Calculated properties

Crystal; Symmetry; Functional; Result
Sn3In3Sr2; Pmmm, No. 47; r²SCAN; N(E_F) 0.45 per eV per atom
CoCu3Cs2F10; P-1, No. 2; r2SCAN+U; "per-atom electron population of the occupied Cs(5p) states 6.0; Cs 5p-band center vs. VBM (occupied states) -6.52 eV; per-atom electron population of the occupied Cu(3d) states 9.1; Cu 3d-band center vs. VBM (occupied states) -3.77 eV; per-atom electron population of the occupied Co(3d) states 7.1; Co 3d-band center vs. VBM (occupied states) -2.03 eV"
Zn2Rh4VHf; P4/mmm, No. 123; r²SCAN; "m(V) 0.59 μB; m(Rh) 0.08 μB"
Pt2CoFe; P4/mmm, No. 123; r²SCAN; "DOS at the Fermi level (SOC included) 0.42 per eV per atom; cohesive energy including spin-orbit coupling 5.16 eV per atom"